First-principles data

formula, symmetry, system, method, result
tetragonal Ga2GeTe, I-42d, -, HSE06, lattice thermal conductivity in its best direction at 300 K by the Boltzmann equation in HSE06 9.76 W/(m K); rise in the lattice thermal conductivity in HSE06 at 300 K with one isotope of each element 2.77 %
alpha-Ga4GeO8, -, -, HSE06, lattice thermal conductivity in its best direction at 300 K by the Boltzmann equation in HSE06 22.15 W/(m K)
Pb2B2O5, P1, -, HSE06, lattice thermal conductivity in its best direction at 300 K by the Boltzmann equation in HSE06 1.45 W/(m K)
orthorhombic CdAlSbS, Pmn21, "temperature: 300, grain: 20", HSE06, lattice thermal conductivity in its best direction at 300 K by the Boltzmann equation in HSE06 9.42 W/(m K); mean lattice thermal conductivity with one isotope of each element at 300 K by the Boltzmann equation in HSE06 8.31 W/(m K); share of the heat-carrying phonons' scattering that is by four-phonon collisions at 300 K by the Boltzmann equation in HSE06 13.6 %; free path beyond which half of the heat is carried at 300 K by the Boltzmann equation in HSE06 182.1 nm; lattice thermal conductivity along a at 300 K by the Boltzmann equation in HSE06 9.42 W/(m K); lattice thermal conductivity along b at 300 K by the Boltzmann equation in HSE06 6.83 W/(m K)